DFT results

monoclinic HfO2 (P21/c), In on Hf's site next to interstitial Cu, charge +1, spin 1/2, about C1 symmetry, nucleus: Hf with 7 O at 2.05 to 2.22 Å and 1 Cu at 2.58 Å, 2.58 Å from the atom with the most spin by PBEsol on HSE06 geometries → atomic spin population (Voronoi partitioning) -0.005 electrons